Simulation summary

At the HSE06 level, the (11-20) surface of Zr3C2 (R-3m) (9.9 Å film) shows an electronic DOS in a window of about ±0.2 eV centered on the Fermi energy of 0.500 states/eV per atom.

According to HSE06, the (10-10) surface of La3Te2S (P-3m1) (11.2 Å film) has an electronic DOS in a window of about ±0.2 eV centered on the Fermi energy of 0.637 states/eV per atom.

At the HSE06 level, Sb4Se3Te3 (Immm) shows an electronic DOS in a window of about ±0.2 eV centered on the Fermi energy of 0.400 states/eV per atom.

At the rVV10 level, an ultrathin sheet of TaSn3S2Se6 (P2/m) (2 layers thick) shows an electronic DOS in a window of about ±0.2 eV centered on the Fermi energy of 0.189 states/eV per atom.